Computed values

At the r²SCAN+U level, MgZnV2O6 [Cm] shows a principal component of the electric field gradient at the magnesium site of -1.81 ×10²¹ V/m², a η of the EFG at Mg of 0.82, an absolute value of eQV_zz/h at the magnesium nucleus of 8.71 MHz, a highest ν_NQR(Mg) of 2.37 MHz, a principal component of the electric field gradient at the zinc site of 9.52 ×10²¹ V/m² and a η of the EFG at Zn of 0.53.